First-principles data

## Cc Cu2SiSe3(010) covered by P2_1/c SrNb2O6(010)
r2SCAN+rVV10 with HSE06 band edges results
valence band offset ΔEv (positive if lower in the substrate): -3.04 eV
conduction band offset ΔEc (positive if lower in the substrate): 0.06 eV

## Cr(110) deposited on wolframite-structured MgWO4(010)
r2SCAN+rVV10 results
remark: this method failed a lab check: a work of adhesion's change between two substrates
interface separation energy: 1.35 J m-2
effective work of adhesion min(W_sep, 2γ_metal): 1.35 J m-2
contact angle: 125 deg

## P4/mmm MnIr(101) on I41/amd NbBO4(110)
r2SCAN+rVV10 results
remark: this method failed a lab check: work of separation
work of separation per unit area: 1.67 J m-2

## Pnma GeS(001) on Fd-3m MgSc2S4(110)
r2SCAN+rVV10 results
work of separation per unit area: 0.51 J m-2
minimum distance across the interface d_min: 2.24 angstrom
interface dipole (ID): 0.27 eV

## Fm-3m ZrN(100) on Fm-3m NaI(100)
r2SCAN+rVV10 results
minimum distance across the interface d_min: 3.31 angstrom
interface dipole (ID): 0.29 eV

## film of P-6m2 TaN(11-20) on R-3m B(10-11)
r2SCAN+rVV10 results
minimum distance across the interface d_min: 1.49 angstrom
interface dipole (ID): 0.17 eV

## Pna2_1 MgGeN2(010) covered by Fm-3m Na2O(110)
r2SCAN+rVV10 with HSE06 band edges results
valence band offset ΔEv (positive if lower in the substrate): -0.65 eV
conduction band offset ΔEc (positive if lower in the substrate): -1.22 eV

## Ni(001) deposited on calcite-structured CaCO3(10−14)
r2SCAN+rVV10 results
remark: this method failed a lab check: a work of adhesion's change between two substrates
interface separation energy: 0.89 J m-2
effective work of adhesion min(W_sep, 2γ_metal): 0.89 J m-2
contact angle: 134 deg